Q: What does r2SCAN ΔSCF on r2SCAN+rVV10 geometries give for a Cl atom (in ClOS; bonded to S, and to Hf of the surface) of reacted SOCl2 (split into ClOS (on Hf and O) and Cl (on Hf)) on bare monoclinic HfO2(-111) (coverage 0.76 per nm²) (remark: not checked against measurements; other products may be lower)?
A: The Cl 2p3/2 XPS chemical shift referenced to the Cl atom bonded to S in the free SOCl2 molecule is -2.30 eV, the initial-state contribution to the Cl 2p3/2 core-level shift relative to Cl bonded to S in gas-phase SOCl2 is -0.65 eV and the Cl 2p3/2 BE shift due to final-state effects, referenced to Cl bound to S in SOCl2 vapor is -1.65 eV.

Q: What does PBEsol ΔSCF on r2SCAN+rVV10 geometries give for a Cl atom (bonded to 2 Ga of the surface; one of 2 alike) of reacted SiCl4 (split into Cl2Si (on O) and 2 × Cl (on Ga)) on bare (010) β-Ga2O3 (coverage 0.73 × 10¹⁴ cm⁻²) (remark: not checked against measurements; the surface is metastable, as it has a lower form; other products may be lower)?
A: The Cl 2p3/2 XPS chemical shift referenced to the Cl atom bonded to Si in the free SiCl4 molecule is -1.32 eV.

Task: estimate the PBEsol ΔSCF on r2SCAN+rVV10 geometries result for a Cl atom (in Cl3Zr; bonded to Zr; one of 3 alike) of reacted ZrCl4 (split into Cl3HOZr (with OH from the slab, on O) and Cl (on Ge)) on Ge(100)-(2×1), with one OH and one H on each dimer, and every OH on the same side of the row (coverage 0.78 per nm²) (remark: not checked against measurements; other products may be lower).
Answer: Cl 2p3/2 XPS chemical shift referenced to the Cl atom bonded to Zr in the free ZrCl4 molecule -2.45 eV

Task: estimate the HSE06 ΔSCF on r2SCAN+rVV10 geometries result for a Cl atom (in C2H3Cl2HfO2; bonded to Hf; one of 2 alike) of the adsorbed product of the step O-HfCl3* + AcOH → O-HfCl2(OAc)* + HCl (earlier: HfCl4 binds at O-H and loses Cl as HCl) on hydroxylated α-cristobalite SiO2(101) (single silanols, 4.9 OH/nm²) (coverage 0.61 × 10¹⁴ cm⁻²) (remark: not checked against measurements; the product may have lower forms).
Answer: Cl 2p3/2 XPS chemical shift referenced to the Cl atom bonded to Hf in the free HfCl4 molecule -1.38 eV

Q: What does RPBE ΔSCF on r2SCAN+rVV10 geometries give for a Cl atom (in Cl3Hf; bonded to Hf, and to W of the surface) of the adsorbed product of the step HfCl4 → HfCl3* + Cl* on W(110), with half a layer of O in threefold hollows (2×1) (coverage 0.88 per nm²) (remark: not checked against measurements; the product may have lower forms)?
A: The ΔBE(Cl 2p3/2) vs. Cl bonded to Hf in HfCl4(g) (adsorbate-free surface work function Φ added) is -1.87 eV.

Q: What does RPBE ΔSCF on r2SCAN+rVV10 geometries give for a Cl atom (bonded to 3 Ir of the surface; one of 2 alike) of the adsorbed product of the step WCl4* → WCl3* + Cl* (earlier: WCl5 dissociates at its bond to Cl) on clean Ir(111) surface (coverage 0.98 × 10¹⁴ cm⁻²) (remark: not checked against measurements; the product may have lower forms)?
A: The ΔBE(Cl 2p3/2) vs. Cl bonded to H in HCl(g) (adsorbate-free surface work function Φ added) is -3.36 eV.

Task: estimate the all-electron r2SCAN ΔSCF on r2SCAN+rVV10 geometries result for a Cl atom (bonded to Al) of gaseous chlorodimethylaluminium (AlMe2Cl) (free molecule) (remark: its lab check passed, but lacked some of these elements).
Answer: Cl 2p3/2 XPS chemical shift referenced to the Cl atom bonded to H in the free HCl molecule -2.02 eV

Q: What does PBEsol ΔSCF on r2SCAN+rVV10 geometries give for a Cl atom (bonded to Si, and to Si of the surface; Cl-Si 2.22 Å, Cl-surface Si 2.25 Å; one of 2 alike) of intact adsorbed SiHCl3 on bare β-Si3N4(0001) (coverage 0.67 per nm²) (remark: not checked against measurements; the surface is metastable, as it has a lower form; at best metastable, as a reacted form is lower)?
A: The Cl 2p3/2 XPS chemical shift referenced to the Cl atom bonded to Si in the free SiHCl3 molecule is -0.06 eV.

Task: estimate the RPBE ΔSCF on r2SCAN+rVV10 geometries result for a Cl atom (bonded to Ta, and to 2 Ru of the surface; one of 2 alike) of intact adsorbed TaCl5 on clean Ru(0001) surface (coverage 0.99 × 10¹⁴ cm⁻²) (remark: not checked against measurements).
Answer: ΔEB(Cl 2p3/2) + Φ(adsorbate-free surface), relative to the average over 5 Cl bonded to Ta in gaseous TaCl5 -2.00 eV

Q: What does RPBE ΔSCF on r2SCAN+rVV10 geometries give for a Cl atom (bonded to 3 Cu of the surface) of the adsorbed product of the step AlCl3 → AlCl2* + Cl* on clean Cu(111) surface (coverage 1.14 × 10¹⁴ cm⁻²) (remark: not checked against measurements; the product may have lower forms)?
A: The ΔBE(Cl 2p3/2) vs. Cl bonded to Al in AlCl3(g) (adsorbate-free surface work function Φ added) is -3.36 eV.

Task: estimate the HSE06 ΔSCF on r2SCAN+rVV10 geometries result for a Cl atom (in Cl3Ti; bonded to Ti; accepting an H bond from O; Cl-Ti 2.46 Å) of the adsorbed product of the step O-H* + TiCl4 → O-TiCl3* + HCl on MgO(111) after surface hydroxylation, with 13.1 OH/nm² in bridging positions (coverage 1.09 × 10¹⁴ cm⁻²) (remark: not checked against measurements; the product may have lower forms).
Answer: Cl 2p3/2 XPS chemical shift referenced to the Cl atom bonded to Ti in the free TiCl4 molecule -5.54 eV

Q: What does r2SCAN ΔSCF on r2SCAN+rVV10 geometries give for a Cl atom (bonded to 4 Ta of the surface; one of 2 alike) of the adsorbed product of the step TiCl3* → TiCl2* + Cl* (earlier: TiCl4 dissociates at its bond to Cl) on clean Ta(110) surface (coverage 0.81 × 10¹⁴ cm⁻²) (remark: not checked against measurements; may be in another magnetic state; the product may have lower forms)?
A: The ΔBE(Cl 2p3/2) vs. Cl bonded to Ti in TiCl4(g) (adsorbate-free surface work function Φ added) is -1.24 eV, the Cl 2p3/2 BE shift, initial-state part (adsorbate-free surface WF added, reference: Cl bonded to Ti in gas-phase TiCl4) is 1.33 eV and the Cl 2p3/2 BE shift due to final-state effects, referenced to Cl bound to Ti in TiCl4 vapor (WF of the adsorbate-free surface added to the BE) is -2.57 eV.

Q: What does PBEsol ΔSCF on r2SCAN+rVV10 geometries give for a Cl atom (bonded to Mo) of intact adsorbed MoCl5 on OH-terminated amorphous Al2O3 (7.2 OH nm⁻²) (coverage 0.90 × 10¹⁴ cm⁻²) (remark: not checked against measurements; one small patch, and a learned potential made the glass; the surface is metastable, as it has a lower form; less sure, as electrons probably drifted into a level that the hole pulls down)?
A: The Cl 2p3/2 XPS chemical shift referenced to the Cl atom bonded to H in the free HCl molecule is -3.17 eV.

Q: What does PBEsol ΔSCF on r2SCAN+rVV10 geometries give for a Cl atom (bonded to Zr of the surface; accepting an H bond from O) of intact adsorbed Si(nPr)Cl3 on (-111)-oriented monoclinic ZrO2 after surface hydroxylation (4.5 × 10¹⁴ OH/cm² in bridging sites) (coverage 0.75 × 10¹⁴ cm⁻²) (remark: not checked against measurements; partly dissociated, with a bond stretched by over 18%; at best metastable, as a reacted form is lower; a bond of the surface opens)?
A: The ΔBE(Cl 2p3/2) relative to Cl bonded to Si in gas-phase Si(nPr)Cl3 is -2.92 eV.

Q: What does PBEsol ΔSCF on r2SCAN+rVV10 geometries give for a Cl atom (bonded to W) of intact adsorbed WCl5 on clean c-TaN(100) with a distorted structure (coverage 0.65 × 10¹⁴ cm⁻²) (remark: not checked against measurements; the thin slab distorts; the surface is metastable, as it has a lower form; the slab is probably too thin, so it may be 0.4 eV off)?
A: The ΔBE(Cl 2p3/2) vs. Cl bonded to H in HCl(g) (adsorbate-free surface work function Φ added) is -6.14 eV.

Q: What does CCSD(T) with a fixed core hole on r2SCAN+rVV10 geometries give for a Cl atom (bonded to Si) of gaseous chlorotrimethylsilane (SiMe3Cl) (free molecule)?
A: The Cl 2p3/2 XPS chemical shift referenced to the Cl atom bonded to H in the free HCl molecule is -1.95 eV.

Q: What does PBEsol ΔSCF on r2SCAN+rVV10 geometries give for a Cl atom (in Cl3Si; bonded to Si, and to Zn of the surface; Cl-Si 2.10 Å, Cl-surface Zn 2.56 Å) of the adsorbed product of the step Si2Cl6 → SiCl3* + SiCl3* (SiCl3 = trichlorosilyl) on clean wurtzite ZnO(10-10) (coverage 0.75 × 10¹⁴ cm⁻²) (remark: not checked against measurements; the product may have lower forms)?
A: The Cl 2p3/2 XPS chemical shift referenced to the Cl atom bonded to Si in the free Si2Cl6 molecule is -0.79 eV.

Task: estimate the PBEsol ΔSCF on r2SCAN+rVV10 geometries result for a Cl atom (in C2H6AlCl; bonded to Al, and to Si of the surface) of reacted AlMe2Cl (turned into C2H6AlClF (with F from the slab, on Si)) on fully F-covered Si(111) (one terminal F per top Si) (coverage 0.87 × 10¹⁴ cm⁻²) (remark: not checked against measurements; an idealized termination; other products may be lower).
Answer: gas-phase-referenced Cl 2p3/2 CLS (Me2AlCl, Cl bonded to Al) 0.54 eV